Computed values

r²SCAN+rVV10 with HSE06 band edges run on orthorhombic Al4CO4(010) on a tetragonal SnO2(101) substrate finished: valence offset (film less substrate) = 0.461 eV, conduction offset (film less substrate) = 2.82 eV
r²SCAN+rVV10 run on tetragonal K2HgO2(110)/TiO2(101) (I41/amd) stack finished: work of separation = 1.09 J/m², shortest distance across = 2.14 Å, interface dipole = -2.96 eV
r²SCAN+rVV10 run on tetragonal NbRu(101)/tetragonal PbF4(001) stack (remark: this method failed a lab check: work of separation) finished: work of separation = 6.29 J/m²
r²SCAN+rVV10 run on hexagonal V2AlC(0001)/cubic ScNiSb(110) stack finished: shortest distance across = 2.50 Å, interface dipole = 1.07 eV
dielectric-dependent PBE0 run on 4H-SiC–a-Nd2O3 interface (remark: a learned potential made the glass; 4f levels left out) finished: calculated insulator gap = 4.95 eV
r²SCAN+rVV10 run on orthorhombic Bi2TeO6(110)/trigonal Mg4Ta2O9(0001) stack finished: work of separation = 1.53 J/m², shortest distance across = 1.91 Å, interface dipole = 0.999 eV
r²SCAN+rVV10 run on orthorhombic MoP2(010)/tetragonal MgF2(110) stack finished: shortest distance across = 2.75 Å, interface dipole = -0.137 eV
r²SCAN+rVV10 run on P-3m1 La2O2Se(0001) on Fm-3m GeTe(100), fit 2 finished: work of separation = 0.648 J/m², shortest distance across = 1.84 Å, interface dipole = -1.11 eV
r²SCAN+rVV10 with HSE06 band edges run on cubic Cu3NbSe4(110) on a hexagonal MoSe2(0001) substrate finished: valence offset (film less substrate) = 0.475 eV, conduction offset (film less substrate) = 1.22 eV
r2SCAN run on interface between AgSi and a-Al2O3 (remark: a learned potential made the glass) finished: work function of the parted electrode = 4.36 eV, unrelaxed work of separation = 0.993 J/m²
r²SCAN+rVV10 with HSE06 band edges run on trigonal CaMg2As2(0001) on a rhombohedral ZnGeO3(0001) substrate finished: valence offset (film less substrate) = 3.67 eV, conduction offset (film less substrate) = 1.05 eV
r²SCAN+rVV10 with HSE06 band edges run on P63/mmc MoS2(0001) on F-43m InP(111)B finished: valence offset (film less substrate) = -0.870 eV, conduction offset (film less substrate) = -0.806 eV
r²SCAN+rVV10 run on Pm-3n V3Sn(100) on P63mc CdS(11-20) finished: shortest distance across = 2.24 Å, interface dipole = -1.01 eV
HSE06 with spin-orbit coupling where it matters, at 300 K run on hexagonal InGaO3 in #194 finished: density-of-states mass of the electrons in HSE06 = 0.24 mₑ
r²SCAN+rVV10 with HSE06 band edges run on tetragonal Sr4P2O(001) on a hexagonal MoSe2(0001) substrate finished: valence offset (film less substrate) = 0.602 eV, conduction offset (film less substrate) = 1.11 eV
r²SCAN+rVV10 run on P63mc AlN(10-10) on Immm Na2PtO2(011) finished: work of separation = 1.94 J/m², shortest distance across = 1.96 Å, interface dipole = 4.10 eV